Computed values

Within MGGAC, ZrMoN<sub>2</sub> [No. 123] (remark: doubtful) is found to have a mean Fermi velocity of 4.807 10⁵ m/s.
CaZrPI [No. 160] was studied in MS0, where its mean Fermi velocity equals 1.674 10⁵ m/s.